First-principles data

We ran HSE on Nb on Se's site in free-standing monolayer 2H-WSe2 (remark: a charge is only barely stable) and found that its equilibrium charge state at midgap is 0.00 e, its most positive stable charge state is 1 e and its minimum stable defect charge q_min is -1 e.

We ran HSE on substitutional vanadium (V on S) in free-standing 1L 2H-WS2 and found that its equilibrium charge state at midgap is 0.00 e, its most positive stable charge state is 1 e and its minimum stable defect charge q_min is -1 e.

We ran rev-vdW-DF2 on free-standing 2H-MoS2 monolayer with an adsorbed Pd atom and found that its equilibrium charge state at midgap is 0.00 e.